Q: What does r²SCAN+rVV10 give for Nb5Te2 [I4/mmm, tetragonal]?
A: The shear modulus is 24 GPa and the Young's modulus E is 66 GPa.

Q: What does r2SCAN give for C14 CeOs2 [P63/mmc]?
A: The shear modulus is 27 GPa and the Young's modulus E is 77 GPa.

Task: estimate the r2SCAN result for Pb2Zr3O8 [C2/m].
Answer: shear modulus 34 GPa and Young's modulus E 88 GPa

Task: estimate the r2SCAN result for V6PdGa [Pm-3, cubic].
Answer: shear modulus 84 GPa and Young's modulus E 215 GPa

Q: What does r²SCAN+rVV10 give for RbLiSnO2 [C2/m, monoclinic]?
A: The shear modulus is 13 GPa and the Young's modulus E is 35 GPa.

Task: estimate the r2SCAN result for MgSi [P2_1/m, monoclinic].
Answer: shear modulus 37 GPa and Young's modulus E 93 GPa

Task: estimate the r2SCAN result for tangeite CaCuVO4(OH).
Answer: shear modulus 43 GPa and Young's modulus E 111 GPa

Task: estimate the r2SCAN result for Li2BaBi2 [P4/nmm, tetragonal].
Answer: shear modulus 17 GPa and Young's modulus E 44 GPa

Q: What does r2SCAN give for Ni5Ga6 [Immm, orthorhombic]?
A: The shear modulus is 62 GPa and the Young's modulus E is 163 GPa.

Q: What does r2SCAN give for PuCuAl [Imma, orthorhombic]?
A: The shear modulus is 50 GPa and the Young's modulus E is 125 GPa.

Task: estimate the r2SCAN result for Si2Te [Cmcm].
Answer: shear modulus 18 GPa and Young's modulus E 44 GPa

Task: estimate the r2SCAN result for ZnTiNb2O8 [P2].
Answer: shear modulus 63 GPa and Young's modulus E 169 GPa

Q: What does LDA give for Hf3Zr5N8 [R-3m, rhombohedral]?
A: The shear modulus is 172 GPa and the Young's modulus E is 430 GPa.

Q: What does r2SCAN give for Hf6PtAl2 [P-62m, hexagonal]?
A: The shear modulus is 71 GPa and the Young's modulus E is 180 GPa.

Q: What does r2SCAN give for Zr2TcRh [Fm-3m, cubic]?
A: The shear modulus is 78 GPa and the Young's modulus E is 205 GPa.

Task: estimate the r²SCAN+rVV10 result for Y4Ga2O [I4/mmm].
Answer: shear modulus 53 GPa and Young's modulus E 129 GPa

Task: estimate the r2SCAN result for Lu8CuGe3O20 [P1, triclinic].
Answer: shear modulus 55 GPa and Young's modulus E 137 GPa

Task: estimate the r2SCAN result for Sc3PN [Pnma, orthorhombic].
Answer: shear modulus 79 GPa and Young's modulus E 196 GPa

Q: What does r2SCAN give for Ni3Pt2 [P-1, triclinic]?
A: The shear modulus is 86 GPa and the Young's modulus E is 227 GPa.

Q: What does r2SCAN give for Fe15Ir [Pm-3m]?
A: The shear modulus is 62 GPa and the Young's modulus E is 168 GPa.

Task: estimate the r2SCAN result for GdPd2O4 [I4_1/a, tetragonal].
Answer: shear modulus 61 GPa and Young's modulus E 163 GPa

Q: What does r²SCAN+rVV10 give for BaGa2As2 [P2/m, monoclinic]?
A: The shear modulus is 37 GPa and the Young's modulus E is 92 GPa.

Task: estimate the r2SCAN result for La10Si8O3 [P6/mmm].
Answer: shear modulus 51 GPa and Young's modulus E 127 GPa

Q: What does r2SCAN give for Ti2VC3 [P-3m1, trigonal]?
A: The shear modulus is 212 GPa and the Young's modulus E is 508 GPa.